Calculated properties

Within optB86b-vdW on r2SCAN geometries, dissolved Cd in TaSi₂ [P6₂22] (chemical potentials bounded by the elemental phases or spontaneous vacancy formation, competing compounds not considered) (remark: not checked against measurements) is found to have a Q_int (equilibrium, Ta-rich, from the most stable site) of 5.80 eV and a Q_int (equilibrium, Si-rich, from the most stable site) of 5.12 eV.

Within LDA on rescaled PBEsol geometries, the step along [1-12] on the (110) surface of Rh [Fm-3m] (unreconstructed, one layer high, from the vicinal (5 3 -1) surface with terraces 4.4 Å wide) (remark: rough, as it depends on the slab's thickness; such dipoles came out smaller than the few measured ones) is found to have a step dipole moment per repeat unit (positive when it reduces the work function) of -0.019 D.

Within PBEsol, the band of the rock of CH3 bonded to Ga (the 3rd highest in wavenumber of 3 such; one mode per cell) at the reacting site after the step GaMe3 → GaMe2* + Me* on bare Ir(111) surface (A_cell = 1.0 nm²) (remark: such values missed their lab check in r2SCAN+rVV10; the product may have lower forms) is found to have a ν̃_harm of 613 cm-1.

A gain peak (mostly the O-H stretch of weakly hydrogen-bonded OH bonded to three La) in the infrared difference spectrum (after less before, reacting groups only, field normal to the surface, 20 cm-1 line width) of the step O-H* + MoO2Cl2 → O-MoO2Cl* + HCl on hydroxylated hexagonal La2O3(0001), with 10.0 OH per nm² (1.2 nm² cell) was studied in r2SCAN+rVV10 (remark: such values missed their lab check in r2SCAN+rVV10; one of several forms of this termination; the product may have lower forms), where its ν̃_harm equals 3760 cm-1.